Simulation summary

SnGe$_{4}$Pb (#156) | DFT (PBE) | lowest optical phonon at the zone centre (negative if imaginary) 37.10 cm⁻¹
Cd$_{2}$GaTaBi$_{4}$ (#25) | rev-vdW-DF2 (remark: doubtful: the pseudopotential, basis or grid may have caused an error) | lowest optical phonon at the zone centre (negative if imaginary) -87.45 cm⁻¹
Co2PdMn (P21/m) | MACE-MPA-0 (machine-learned potential) | lowest optical phonon at the zone centre (negative if imaginary) 86.27 cm⁻¹
AgLiSb$_{2}$F$_{12}$ (#166) | PET-MAD-S 1.6+D3(BJ) (machine-learned potential) | lowest optical phonon at the zone centre (negative if imaginary) -57.07 cm⁻¹
HgCd$_{3}$S$_{3}$Se (#156) | DFT (PBE) | lowest optical phonon at the zone centre (negative if imaginary) 24.98 cm⁻¹
VSeTe, freestanding sheet | MACE-MPA-0 (machine-learned potential) | lowest optical phonon at the zone centre (negative if imaginary) 95.45 cm⁻¹
LiRuIn$_{2}$ (#225) | DFT (PBE) | lowest optical phonon at the zone centre (negative if imaginary) 139.9 cm⁻¹
CaF2-type cobalt disilicide, (001) biaxial strain, ε = -2% | r2SCAN meta-GGA | lowest optical phonon at the zone centre (negative if imaginary) 321.5 cm⁻¹
ordered In$_{0.5}$Ga$_{0.5}$N (#156), -1.5% [1-100] uniaxial strain | DFT (PBE) | lowest optical phonon at the zone centre (negative if imaginary) 103.2 cm⁻¹
SnSi3 (P-4m2), +3% biaxial strain in the (001) plane, other dimensions held | DFT-LDA | lowest optical phonon at the zone centre (negative if imaginary) 102.5 cm⁻¹
InGaSb2 (P3m1), at 1.5 GPa | DFT (PBEsol) | lowest optical phonon at the zone centre (negative if imaginary) 27.12 cm⁻¹
gamma-cuprous bromide, (001) biaxial strain, ε = +1% | DFT (PBEsol) | lowest optical phonon at the zone centre (negative if imaginary) 139.6 cm⁻¹